a Ga vacancy near the interface of Al2O3 on As-terminated In0.5Ga0.5As(001), 2.4 Å into the In0.5Ga0.5As from interface 2, the lower As-terminated (001) face of In0.5Ga0.5As against Al2O3, at a site bonded to 4 As | HISS (remark: one site in one model; a metastable level in HSE06; the defect moves or rebonds away from this site; not converged with the cell's size; the same calculation in HSE06 missed its lab check) | (+3/+2) charge transition level above the VBM of In0.5Ga0.5As: 0.75 eV | (0/-1) charge transition level above the VBM of In0.5Ga0.5As: 0.77 eV